Relaxed structures from a DFT study of Al on Si's site next to interstitial C in SiC (P63mc); 4H polytype

They can include metastable forms, forms that only their symmetry keeps from distorting, and reference structures, such as a clean host or a free molecule. Many lattices were held, and may come from another functional. Learned potentials proposed many of the starting structures, and made any amorphous part.

A supercell with the defect (1 Al, 49 C and 47 Si atoms, charge +3), relaxed in r2SCAN:
97
Lattice="9.2337 5.3311 0 -9.2337 5.3311 0 0 5.3311 10.0772" pbc="T T T"
Si -9.219 5.331 0.007
Si -6.14 5.34 0
Si -3.072 5.319 0.007
Si -1.544 8 0.004
Si -0.116 5.254 0.077
Si 1.548 8.137 0.078
C 2.356 5.746 0.763
C -1.553 2.67 1.886
C 1.531 2.665 1.889
C -6.168 5.343 1.896
C -3.102 5.343 1.896
C -0.069 5.321 1.934
C 6.131 5.347 1.859
C 2.963 5.397 1.881
C -4.647 8.011 1.866
C -1.556 8.007 1.888
C 4.612 8.006 1.885
C 1.51 8.061 1.941
C -0.02 10.676 1.899
Si -0.026 1.777 2.523
Si -1.595 4.432 2.549
Si 4.653 4.427 2.496
Si -4.63 4.466 2.523
Si -6.164 7.111 2.525
Si -3.089 7.12 2.52
Si -0.038 7.124 2.544
Si 6.152 7.113 2.516
Si -1.552 9.778 2.522
Si 1.385 4.369 2.589
Si 3.065 7.277 2.584
Si 1.519 9.83 2.558
C -1.544 4.432 4.42
C 1.531 4.441 4.435
C -6.154 7.105 4.431
C -3.083 7.115 4.405
C -0.014 7.103 4.417
C 3.071 7.113 4.425
C 6.164 7.105 4.398
C -4.63 9.794 4.367
C -1.543 9.774 4.416
C 4.619 9.771 4.427
C -0.001 12.442 4.42
C 1.541 9.786 4.453
Si -3.065 5.335 5.021
Si -0.02 5.332 5.05
Si 3.078 5.334 5.038
Si -7.696 7.986 5.032
Si -4.612 8.018 5.008
Si -1.548 7.998 5.042
Si 1.51 7.991 5.033
Si 4.643 7.988 5.023
Si 7.691 7.996 5.042
Si -3.076 10.671 5.026
Si -0.011 10.668 5.027
Si 3.093 10.658 5.033
C 0.014 5.308 6.927
C -4.596 8.045 6.884
C -1.528 7.991 6.928
C 1.514 7.957 6.899
C 4.652 7.96 6.888
C -6.145 10.653 6.919
C -3.057 10.659 6.913
C 6.203 10.652 6.889
C -1.53 13.319 6.929
C 3.125 10.637 7.034
C 0.005 10.653 6.955
C 1.552 13.321 6.952
Si 1.533 11.55 7.357
Si 3.082 8.704 7.49
Si 6.168 8.881 7.543
Si 4.78 11.646 7.487
Si -1.506 6.214 7.555
Si 1.54 6.187 7.559
Si -6.132 8.891 7.557
Si -3.05 8.902 7.556
Si 0.004 8.863 7.562
Si -4.592 11.524 7.551
Si -1.544 11.559 7.563
Si -0.009 14.21 7.565
Al 3.316 10.531 9.145
C 4.801 11.65 9.348
C -1.493 6.209 9.447
C 3.089 8.687 9.352
C 6.157 8.885 9.437
C -4.585 11.519 9.445
C 1.542 6.191 9.455
C -6.143 8.881 9.452
C -3.051 8.901 9.453
C 0.014 8.878 9.454
C -1.525 11.558 9.459
C 0.002 14.2 9.458
C 1.598 11.52 9.817
Si 6.198 10.669 10.044
Si -4.601 13.29 10.047
Si -4.583 8.012 10.06
Si -1.537 7.98 10.075
Si 1.547 7.964 10.062

A supercell with the defect (1 Al, 49 C and 47 Si atoms, charge +3), relaxed in HSE06:
97
Lattice="9.2337 5.3311 0 -9.2337 5.3311 0 0 5.3311 10.0772" pbc="T T T"
Si -9.218 5.33 0.005
Si -3.071 5.319 0.005
Si -1.543 8 0.003
Si -0.115 5.253 0.076
Si 1.549 8.136 0.078
C 2.333 5.76 0.809
C -1.553 2.67 1.885
C 1.53 2.664 1.887
C -6.168 5.343 1.895
C -3.102 5.342 1.894
C -0.072 5.321 1.935
C 6.132 5.347 1.858
C 2.975 5.39 1.888
C -4.645 8.01 1.866
C -1.556 8.007 1.887
C 4.613 8.007 1.883
C 1.509 8.063 1.943
C -0.02 10.675 1.897
Si -0.027 1.776 2.521
Si -1.598 4.431 2.549
Si 4.657 4.425 2.498
Si -4.629 4.467 2.522
Si -6.163 7.111 2.524
Si -3.089 7.12 2.518
Si -0.039 7.124 2.545
Si 6.152 7.112 2.515
Si -1.552 9.778 2.52
Si 1.377 4.365 2.592
Si 3.066 7.285 2.588
Si 1.518 9.832 2.558
C -1.544 4.431 4.42
C 1.531 4.443 4.435
C -6.154 7.105 4.429
C -3.082 7.114 4.405
C -0.014 7.103 4.417
C 3.071 7.114 4.426
C 6.164 7.104 4.397
C -4.63 9.793 4.368
C -1.543 9.773 4.414
C 4.62 9.771 4.425
C -0.001 12.442 4.418
C 1.541 9.786 4.453
Si -3.065 5.334 5.02
Si 3.079 5.334 5.038
Si -7.696 7.988 5.027
Si -4.611 8.018 5.008
Si -1.548 7.998 5.041
Si 1.51 7.992 5.033
Si 4.644 7.988 5.024
Si 7.691 7.995 5.041
Si -3.076 10.671 5.026
Si -0.013 10.667 5.022
Si 3.095 10.658 5.029
Si -0.021 5.332 5.05
C 0.014 5.308 6.927
C -4.596 8.044 6.883
C -1.528 7.991 6.927
C 1.514 7.959 6.899
C 4.653 7.961 6.888
C -6.145 10.654 6.919
C -3.057 10.658 6.913
C 6.202 10.652 6.888
C -1.53 13.319 6.928
C 1.552 13.323 6.949
C 3.126 10.637 7.031
C 0.004 10.652 6.952
Si 1.535 11.549 7.319
Si 3.083 8.709 7.49
Si 6.168 8.881 7.543
Si 4.776 11.643 7.487
Si -1.507 6.213 7.555
Si 1.541 6.189 7.559
Si -6.131 8.891 7.556
Si -3.05 8.901 7.555
Si 0.004 8.862 7.561
Si -4.592 11.525 7.551
Si -1.545 11.559 7.562
Si -0.01 14.211 7.564
Al 3.312 10.534 9.173
C 4.802 11.65 9.346
C -1.491 6.209 9.447
C 3.089 8.687 9.351
C 6.158 8.885 9.437
C -4.585 11.519 9.445
C 1.543 6.191 9.455
C -6.143 8.881 9.451
C -3.051 8.901 9.452
C 0.014 8.878 9.453
C -1.523 11.558 9.458
C 0.004 14.199 9.458
C 1.604 11.518 9.847
Si 6.2 10.669 10.042
Si -4.6 13.289 10.045
Si -4.582 8.013 10.058
Si -1.537 7.98 10.073
Si 1.547 7.963 10.06
Si -6.139 10.672 10.076

A supercell with the defect (1 Al, 49 C and 47 Si atoms, charge +3), relaxed in PBEsol:
97
Lattice="9.2337 5.3311 0 -9.2337 5.3311 0 0 5.3311 10.0772" pbc="T T T"
Si -9.217 5.329 0.01
Si -6.14 5.34 0.002
Si -3.07 5.318 0.009
Si -1.548 8.003 0.004
Si -0.119 5.254 0.071
Si 1.545 8.14 0.073
C 2.348 5.749 0.737
C -1.551 2.671 1.886
C 1.532 2.663 1.89
C -6.17 5.341 1.897
C -3.103 5.344 1.897
C -0.066 5.325 1.929
C 6.131 5.349 1.858
C 2.957 5.4 1.866
C -4.65 8.011 1.867
C -1.558 8.009 1.887
C 4.614 8.007 1.885
C 1.507 8.057 1.938
C -0.022 10.676 1.901
Si -0.025 1.778 2.527
Si -1.594 4.433 2.547
Si 4.644 4.432 2.491
Si -4.631 4.466 2.527
Si -6.166 7.109 2.53
Si -3.091 7.123 2.52
Si -0.039 7.123 2.541
Si 6.153 7.114 2.515
Si -1.554 9.779 2.525
Si 1.389 4.371 2.589
Si 3.064 7.272 2.581
Si 1.518 9.829 2.561
C -1.542 4.432 4.418
C 1.533 4.44 4.438
C -6.154 7.103 4.435
C -3.084 7.116 4.405
C -0.016 7.102 4.414
C 3.07 7.112 4.425
C 6.166 7.105 4.397
C -4.632 9.797 4.363
C -1.541 9.775 4.419
C 4.618 9.772 4.428
C 0 12.441 4.424
C 1.541 9.785 4.457
Si -3.064 5.335 5.017
Si -0.019 5.332 5.048
Si 3.078 5.334 5.04
Si -7.696 7.983 5.042
Si -4.614 8.021 5.005
Si -1.548 7.998 5.041
Si 1.509 7.991 5.029
Si 4.644 7.988 5.02
Si 7.692 7.996 5.042
Si -3.077 10.671 5.025
Si -0.009 10.67 5.036
Si 3.092 10.658 5.047
C 0.015 5.308 6.926
C -1.53 7.99 6.927
C 1.509 7.956 6.897
C 4.654 7.958 6.887
C -4.598 8.05 6.881
C -6.145 10.655 6.921
C -3.057 10.658 6.911
C 6.206 10.65 6.886
C -1.531 13.32 6.929
C 3.131 10.634 7.038
C 0.006 10.653 6.962
C 1.552 13.319 6.96
Si 1.535 11.548 7.411
Si 3.081 8.705 7.482
Si 6.166 8.882 7.542
Si 4.779 11.648 7.478
Si -1.505 6.213 7.554
Si 1.54 6.188 7.56
Si -6.134 8.893 7.558
Si -3.051 8.901 7.556
Si 0.001 8.862 7.562
Si -4.592 11.524 7.551
Si -1.546 11.559 7.561
Si -0.009 14.211 7.564
Al 3.348 10.514 9.157
C 4.814 11.66 9.345
C -1.488 6.209 9.446
C 3.086 8.673 9.351
C 6.153 8.887 9.437
C -4.584 11.516 9.445
C 1.543 6.189 9.456
C -6.142 8.882 9.452
C -3.049 8.902 9.452
C 0.014 8.876 9.453
C -1.528 11.562 9.457
C -0.004 14.202 9.457
C 1.591 11.524 9.777
Si 6.205 10.67 10.045
Si -4.599 13.284 10.049
Si -4.582 8.019 10.063
Si -1.536 7.98 10.075
Si 1.542 7.96 10.066

A supercell with the defect (1 Al, 49 C and 47 Si atoms, charge +3), relaxed in RPBE:
97
Lattice="9.2337 5.3311 0 -9.2337 5.3311 0 0 5.3311 10.0772" pbc="T T T"
Si -9.217 5.329 0.01
Si -6.14 5.34 0.002
Si -3.07 5.319 0.009
Si -1.548 8.003 0.004
Si -0.119 5.254 0.071
Si 1.545 8.14 0.074
C 2.354 5.746 0.732
C -1.551 2.671 1.886
C 1.531 2.663 1.89
C -6.17 5.341 1.897
C -3.103 5.344 1.897
C -0.066 5.325 1.93
C 6.13 5.349 1.858
C 2.959 5.399 1.868
C -4.65 8.011 1.867
C -1.558 8.009 1.888
C 4.613 8.007 1.885
C 1.506 8.058 1.938
C -0.022 10.676 1.901
Si -0.026 1.778 2.528
Si -1.594 4.433 2.547
Si 4.645 4.432 2.491
Si -4.632 4.466 2.527
Si -6.166 7.109 2.53
Si -3.091 7.123 2.52
Si -0.04 7.124 2.541
Si 6.153 7.114 2.516
Si -1.554 9.78 2.525
Si 1.388 4.371 2.589
Si 3.064 7.272 2.581
Si 1.518 9.83 2.561
C -1.542 4.432 4.418
C 1.533 4.44 4.438
C -6.154 7.103 4.435
C -3.084 7.116 4.405
C -0.016 7.102 4.415
C 3.07 7.112 4.425
C 6.166 7.105 4.397
C -4.632 9.797 4.363
C -1.541 9.775 4.419
C 4.618 9.772 4.428
C 0 12.441 4.424
C 1.541 9.785 4.457
Si -3.065 5.335 5.017
Si -0.019 5.332 5.048
Si 3.078 5.334 5.04
Si -7.696 7.982 5.043
Si -4.614 8.021 5.005
Si -1.548 7.998 5.041
Si 1.509 7.991 5.029
Si 4.643 7.988 5.02
Si 7.692 7.996 5.042
Si -3.077 10.671 5.025
Si -0.008 10.67 5.037
Si 3.092 10.659 5.045
C 0.015 5.307 6.926
C -1.53 7.99 6.928
C 1.509 7.956 6.897
C 4.655 7.958 6.887
C -4.598 8.051 6.881
C 6.206 10.65 6.886
C -6.145 10.655 6.921
C -3.057 10.658 6.912
C -1.53 13.32 6.929
C 3.131 10.634 7.035
C 0.007 10.653 6.963
C 1.552 13.319 6.961
Si 1.536 11.548 7.413
Si 3.08 8.703 7.483
Si 6.167 8.881 7.542
Si 4.781 11.649 7.478
Si -1.505 6.213 7.554
Si 1.54 6.188 7.56
Si -6.134 8.893 7.559
Si -3.05 8.902 7.556
Si 0.002 8.863 7.562
Si -4.592 11.523 7.552
Si -1.545 11.559 7.562
Si -0.009 14.21 7.564
Al 3.349 10.513 9.149
C 4.813 11.661 9.347
C -1.489 6.209 9.446
C 3.085 8.674 9.353
C 6.153 8.887 9.437
C -4.584 11.516 9.445
C 1.542 6.189 9.456
C -6.142 8.882 9.452
C -3.049 8.903 9.452
C 0.014 8.876 9.453
C -1.528 11.562 9.457
C -0.004 14.202 9.457
C 1.59 11.525 9.773
Si 6.204 10.67 10.045
Si -4.599 13.285 10.049
Si -4.582 8.019 10.063
Si -1.536 7.98 10.075
Si 1.542 7.96 10.066
